Simulation summary

Crystal, Space group, System, Functional, Remark, Result, experiment
ordered InTe0.5Se0.5, Cm, -1.6% strain applied along the [100] axis, HSE06@PBE, -, computed smallest direct gap 0.820 eV, -
ordered Ga0.75Al0.25As, Pm, "+3% shear, axes [001] and [100]", PBE, -, computed energy band gap 0.40 eV, "Ga0.75Al0.25As (alloy, F-43m): band gap = 1.81 eV (film, 300 K, direct, reflectivity)"
ordered Ge0.6Sn0.4Se0.4Te0.6, I4mm, under an applied pressure of 2 GPa, PBE, -, mean atomic volume 27.2 A^3/atom, -
Li2ZnTaO4, P-6m2, -, PBE, -, density of states N(E) averaged over approximately E_F ± 0.2 eV 0.082 states/eV per atom, -
L10 NiFe, -, under an applied pressure of 6 GPa, EAM (force field), without LO-TO splitting, highest phonon wavenumber at q = 0 (without LO–TO splitting) 543 1/cm, -
cobalt platinum iridium silicide (Co2PtIrSi4), Pm, same cell size and shape as Co2PtNiSi4, PBEsol, -, density of states N(E) averaged over approximately E_F ± 0.2 eV 0.342 states/eV per atom, -
ordered WS1.5Se0.5, Pmn2_1, -, GFN1-xTB (tight binding), doubtful: it relaxed to a cell whose proportions differ from the given one's by over 8%, mean atomic volume 17.4 A^3/atom, -
ordered PtGe0.25Si0.75, Pmc2_1, -1% strain applied along the [010] axis, r²SCAN, -, largest Ge–ligand distance in the first coordination shell 2.941 angstrom; mean strain normal to the load axis 0.347 %, -
ordered SnS1.5Se0.5, P3m1, (0001) in-plane biaxial strain of -1%, GW (G0W0 from LDA), -, computed energy band gap 0.82 eV, -
tungsten rhenium sulfide (W3ReS8), Pmm2, -, PBE, -, density of states N(E) averaged over approximately E_F ± 0.4 eV 0.224 states/eV per atom, -
ordered CuIn0.5Ga0.5Te2, I-4, +1.5% strain applied along the [001] axis, PBEsol, -, mean atomic volume 28.2 A^3/atom, -
ordered PbHf0.5Zr0.5O3, P4/mmm, -, MACE-MPA-0 (machine-learned potential), without LO-TO splitting, highest phonon wavenumber at q = 0 (without LO–TO splitting) 740 1/cm, -